Simulation summary

[DD-PBE0 on HSE06 geometries] monoclinic hafnium dioxide, La_{Hf}-Va_{O} associate, charge -2, spin 1/2, on the O site with 3 Hf at a mean 2.08 Å, about C1 symmetry, nucleus: Hf with 7 O at 2.10 to 2.24 Å, 3.27 Å from the atom with the most spin (remark: hardly checked against measurements for such a metal; the orbital term is left out, and may be large; the isotropic part lacks core polarization): ¹⁷⁷Hf isotropic hyperfine parameter a_iso = -12.3 MHz, ¹⁷⁷Hf anisotropic hyperfine parameter b (A∥ = a + 2b) = 4.55 MHz
[r2SCAN on HSE06 geometries] HfZrO4 [Pc], interstitial N, polar orthorhombic phase, Hf and Zr in alternate (001) planes, charge 0, spin 1/2, about C1 symmetry, nucleus: Hf with 6 O at 2.06 to 2.24 Å and 1 N at 2.11 Å, 2.11 Å from the atom with the most spin (remark: the isotropic part lacks core polarization): ¹⁷⁷Hf isotropic hyperfine parameter a_iso = 0.43 MHz, ¹⁷⁷Hf anisotropic hyperfine parameter b (A∥ = a + 2b) = 2.03 MHz